DFT results

crystal  symmetry  observed  functional  result
Sb$_2$TeSe$_2$  R3m, rhombohedral  -  HSE06  theoretical E$_g$^dir 0.65 eV; theoretical energy gap including spin-orbit interaction 0.33 eV
NbB$_2$ (niobium boride)  C2/m, monoclinic  NbB2 (hexagonal, P6/mmm): formation enthalpy = -246.9 kJ/mol  r²SCAN  ΔH$_f$ -0.57 eV per atom